Computed values

monoclinic HfO2 (space group P21/c), Pd on Hf's site, charge +1, spin 1/2, about C1 symmetry, nucleus: Hf with 7 O at 2.03 to 2.33 Å, 2.33 Å from the atom with the most spin by HSE06 (remark: hardly checked against measurements for such a metal; the isotropic part lacks core polarization) => principal ¹⁷⁷Hf hyperfine value (smallest in size) -11.5 MHz, principal ¹⁷⁷Hf hyperfine value (middle in size) -12.2 MHz, principal ¹⁷⁷Hf hyperfine value (largest in size) -13.7 MHz
α-cristobalite SiO2(101) with 4.9 single silanols per nm², reaction La-O-H* + ZrCl4 → La-O-ZrCl3* + HCl (next cycle's ligand exchange; following O-H* + LaCp3 → O-La(C5H5)2* + CpH and then O-La(C5H5)2* + H2O → O-La(C5H5)(OH)* + CpH and then O-La(C5H5)(OH)* + H2O → O-La(OH)2* + CpH; the grafted La is bonded to two O and two OH of the surface), 1.63 nm² cell by transition-state theory on rev-vdW-DF2//r²SCAN+rVV10 (remark: r2SCAN+rVV10 missed its lab check on barriers; a lower path may exist; the products lie above the transition state; the starting surface has a lower form) => log10 of the rate constant of crossing the barrier in s⁻¹ (from the adsorbed state, 100 °C) 0.8, log10 of the rate constant of crossing the barrier in s⁻¹ (from the adsorbed state, 200 °C) 3.5, log10 of the rate constant of crossing the barrier in s⁻¹ (from the adsorbed state, 300 °C) 5.3, log10 of the rate constant of crossing the barrier in s⁻¹ (from the adsorbed state, 400 °C) 6.6